Calculated properties

Within HSE, the neutral point defect Va_Ga in MnPd2Ga (P4/mmm, tetragonal) (vs. pure elements, 32 atoms/cell) (remark: doubtful: it includes the strain energy of another functional's geometry) is found to have a formation enthalpy of 1.2 eV.